| Compound | System | Functional | Remark | Result |
|---|---|---|---|---|
| F2 on the chlorinated (-111) surface of monoclinic HfO2, carrying 2.3 terminal and 6.9 bridging Cl per nm² | coverage 0.76 × 10¹⁴ cm⁻², molecular state | HSE06-D3//r2SCAN+rVV10 | not checked against measurements; at best metastable, as a reacted form is lower in r2SCAN+rVV10 | adsorption energy (negative if bound) 0.15 eV |
| Pt(MeCp)Me3 adsorbed on Si(111), with one H on each top Si atom | coverage 0.87 × 10¹⁴ cm⁻², molecular state | rev-vdW-DF2//r2SCAN+rVV10 | not checked against measurements | adsorption energy (negative if bound) -0.44 eV |
| AlMe3 adsorbed on Ge(110), with one H on each top Ge atom | coverage 0.74 per nm², intact | RPBE-D3//r2SCAN+rVV10 | not checked against measurements; counts from the monomer, though the vapour can be largely dimers | adsorption energy (negative if bound) -0.46 eV |
| WCp2H2 adsorbed on α-cristobalite SiO2(101) with 4.9 single silanols per nm² | coverage 0.61 × 10¹⁴ cm⁻², molecular state | rev-vdW-DF2//r2SCAN+rVV10 | the same calculation in r2SCAN+rVV10 missed its lab check | adsorption energy (negative if bound) -0.98 eV |
| HCHO adsorbed on the (0001) face of β-Si3N4 carrying 6.0 × 10¹⁴ cm⁻² NH2 and 6.0 × 10¹⁴ cm⁻² NH | coverage 0.67 × 10¹⁴ cm⁻², molecular state | HSE06-D3//r2SCAN+rVV10 | not checked against measurements; at best metastable, as a reacted form is lower in r2SCAN+rVV10 | adsorption energy (negative if bound) -0.36 eV |
| SiH2Cl2 adsorbed on Rh(211) | - | r2SCAN+rVV10//rev-vdW-DF2 | the same calculation in rev-vdW-DF2 missed its lab check; the slab's lower magnetic state isn't used | adsorption energy (negative if bound) -1.10 eV; formation energy (against HCl(g), SiH4(g) and H2(g)) -2.77 eV |
| IrF6 adsorbed on Ir(111) already carrying 7.8 Si adatoms per square nanometre | A = 1.03 nm² | RPBE//rev-vdW-DF2 | the same calculation in rev-vdW-DF2 missed its lab check on clean surfaces; the surface itself rearranges; an adsorbed state may be short-lived; it may split as it lands | adsorption energy (negative if bound) -3.50 eV |
| NH3 adsorbed at the bare (001) facet of anatase-phase TiO2 | coverage 0.78 × 10¹⁴ cm⁻², molecular state | RPBE-D3//r2SCAN+rVV10 | the real surface's reconstruction is left out; a bond of the surface opens | adsorption energy (negative if bound) -1.59 eV |
| 2,2,6,6-tetramethyl-3,5-heptanedione (enol) adsorbed on amorphous Al2O3 with 7.2 OH per nm² | coverage 0.45 × 10¹⁴ cm⁻², molecular state | rev-vdW-DF2//r2SCAN+rVV10 | not checked against measurements; one small patch, and a learned potential made the glass; the surface is metastable, as it has a lower form | adsorption energy (negative if bound) -1.28 eV |
| AlMe2Cl adsorbed on Ru(0001), with a full layer of H in fcc hollows | coverage 0.99 × 10¹⁴ cm⁻², molecular state | RPA@PBEsol//r2SCAN+rVV10 | not checked against measurements; counts from the monomer, though the vapour can be largely dimers | adsorption energy (negative if bound) -0.39 eV |
| HCl adsorbed on a clean amorphous InGaZnO4 surface | coverage 0.86 × 10¹⁴ cm⁻², molecular state | r2SCAN+rVV10 | not checked against measurements; one small patch, and a learned potential made the glass; at best metastable, as a reacted form is lower in r2SCAN+rVV10 | adsorption energy (negative if bound) -0.53 eV |
| AlCl3 adsorbed on bare WC(0001), ending in W | coverage 1.14 per nm², intact | r2SCAN+rVV10 | this method missed its lab check; counts from the monomer, though the vapour can be largely dimers; at best metastable, as a reacted form is lower in r2SCAN+rVV10 | adsorption energy (negative if bound) -2.63 eV |
| NH3 adsorbed on 4H-SiC(0001), with one H on each top Si atom | coverage 1.02 per nm², intact | CCSD(T)-corrected RPA+rSE//r2SCAN+rVV10 | not checked against measurements | adsorption energy (negative if bound) -0.09 eV |
| CF3COOH adsorbed on bare C54-TiSi2(001) | coverage 0.64 per nm², intact | rev-vdW-DF2 | not checked against measurements; the thin slab distorts; the surface is metastable, as it has a lower form | adsorption energy (negative if bound) -2.44 eV |
| W(C6H6)2 adsorbate on the silicon-terminated (112) face of tetragonal-phase WSi2 | - | rev-vdW-DF2 | this method missed its lab check | adsorption energy (negative if bound) -1.29 eV; formation energy (against W(s), CH4(g) and H2(g)) 13.96 eV |
| BH3 on clean W(110) | coverage 0.88 × 10¹⁴ cm⁻², molecular state | RPBE | the same calculation in r2SCAN+rVV10 missed its lab check; counts from the monomer, though the vapour can be largely dimers | adsorption energy (negative if bound) -2.70 eV |
| Al(CH3)3 adsorbed on the Al-terminated (100) face of RuAl after preadsorption of 2.8 CH3 species per nm² | A = 1.07 nm² | optB88-vdW//rev-vdW-DF2 | the same calculation in rev-vdW-DF2 missed its lab check on clean surfaces | adsorption energy (negative if bound) -1.60 eV; change in adsorption energy from the clean surface (positive if weaker) -0.13 eV |
| adsorbed CH2CCHCCH on Ni–Si-terminated NiSi(010) (lattice constants ordered b < a < c) | - | optB88-vdW//rev-vdW-DF2 | the same calculation in rev-vdW-DF2 missed its lab check | adsorption energy (negative if bound) -4.28 eV; formation energy (against CH4(g) and H2(g)) 4.95 eV |
| SiH3(NMe2) adsorbed on fluorinated bixbyite In2O3(111), with 3.4 bridging F per nm² | coverage 0.56 × 10¹⁴ cm⁻², molecular state | RPBE-D3//r2SCAN+rVV10 | not checked against measurements; at best metastable, as a reacted form is lower in r2SCAN+rVV10; a bond of the surface opens | adsorption energy (negative if bound) -0.88 eV |
| B2H6 adsorbed on freestanding graphene | coverage 0.77 × 10¹⁴ cm⁻², molecular state | rev-vdW-DF2//r2SCAN+rVV10 | not checked against measurements | adsorption energy (negative if bound) -0.25 eV |
| AlI3 adsorbed on Al/Sc-terminated Al3Sc(111) | - | rev-vdW-DF2 | this method missed its lab check | adsorption energy (negative if bound) -2.52 eV; formation energy (against Al(s), HI(g) and H2(g)) -5.24 eV |
| SiH2Cl2 on Mo(110) | - | optB88-vdW//rev-vdW-DF2 | the same calculation in rev-vdW-DF2 missed its lab check; some starts fell apart, so it may be short-lived | adsorption energy (negative if bound) -2.44 eV; formation energy (against HCl(g), SiH4(g) and H2(g)) -4.08 eV |
| CO adsorbed on single-layer WS2 without a substrate | coverage 0.72 × 10¹⁴ cm⁻², molecular state | ωB97M-V//r2SCAN+rVV10 | not checked against measurements | adsorption energy (negative if bound) -0.12 eV |
| adsorbed SiH3CH2CHCH2 on Si-terminated CoSi2(111) | - | r2SCAN+rVV10//rev-vdW-DF2 | the same calculation in rev-vdW-DF2 missed its lab check | adsorption energy (negative if bound) -0.99 eV; formation energy (against CH4(g), SiH4(g) and H2(g)) 2.41 eV |
| atomic Br adsorbed on Si0.5Ge0.5(100)-(2×1), with one H on each dimer atom | adsorbate surface density 0.82 × 10¹⁸ m⁻² | ωB97M-V//r2SCAN+rVV10 | not checked against measurements; one random arrangement of the alloy; a bond of the surface opens | adsorption energy (negative if bound) -1.53 eV; adsorption energy (against half a free Br2 molecule) -0.52 eV |
| ZnEt2 adsorbed on hydroxylated bixbyite Y2O3(111), with 3.1 bridging OH per nm² | coverage 0.52 per nm², intact | HSE06-D3//r2SCAN+rVV10 | not checked against measurements | adsorption energy (negative if bound) -1.58 eV |
| atomic I coadsorbed with a pre-existing Si adlayer (7.3 atoms nm⁻²) on Si-terminated tetragonal MoSi2(112) | A = 1.24 nm² | r2SCAN+rVV10//rev-vdW-DF2 | the same calculation in rev-vdW-DF2 missed its lab check on clean surfaces; the surface itself rearranges; the layer rearranges into a lower form than its reference; the search may have missed a lower arrangement of the layer | adsorption energy (negative if bound) -2.73 eV; change in adsorption energy from the clean surface (positive if weaker) 0.07 eV |
| SiHMe3 adsorbed on fluorinated monoclinic ZrO2(-111), with 18.0 F per nm² | coverage 0.75 per nm², intact | HSE06-D3//r2SCAN+rVV10 | not checked against measurements; the surface is metastable, as it has a lower form; a bond of the surface opens | adsorption energy (negative if bound) -0.98 eV |
| PCl3 on clean NiAl(110) | coverage 1.08 × 10¹⁴ cm⁻², molecular state | r2SCAN+rVV10 | this method missed its lab check; at best metastable, as a reacted form is lower in r2SCAN+rVV10 | adsorption energy (negative if bound) -1.31 eV |
| Al/Rh-terminated RhAl(110) with adsorbed HI | - | r2SCAN+rVV10//rev-vdW-DF2 | the same calculation in rev-vdW-DF2 missed its lab check; some starts fell apart, so it may be short-lived | adsorption energy (negative if bound) -0.76 eV |
| NH adsorbed on bare Cu(111) | coverage 1.14 per nm², intact | rev-vdW-DF2 | the same calculation in r2SCAN+rVV10 missed its lab check | adsorption energy (negative if bound) -3.90 eV |
| (benzene)(1,3-cyclohexadiene)ruthenium adsorbed on TiN(111), with a full layer of O in the places of the next N | coverage 1.08 × 10¹⁴ cm⁻², molecular state | rev-vdW-DF2 | not checked against measurements; an idealized termination; a bond of the surface opens | adsorption energy (negative if bound) -0.66 eV |